La2NI3 in #12, 600 K
functional: r2SCAN+rVV10
phonon frequency below which 50% of the heat is carried: 34 1/cm
phonon frequency below which 90% of the heat is carried: 117 1/cm

AuRhS2 in #166, 600 K
functional: r2SCAN meta-GGA
phonon frequency below which 50% of the heat is carried: 80 1/cm
phonon frequency below which 90% of the heat is carried: 177 1/cm

YSiTe3 in #162, 300 K
functional: r2SCAN+rVV10
phonon frequency below which 50% of the heat is carried: 32 1/cm
phonon frequency below which 90% of the heat is carried: 66 1/cm

CuC4N2H4Cl2 in C2/m, at 300 K
functional: r2SCAN+rVV10
phonon frequency below which 50% of the heat is carried: 60 1/cm
phonon frequency below which 90% of the heat is carried: 227 1/cm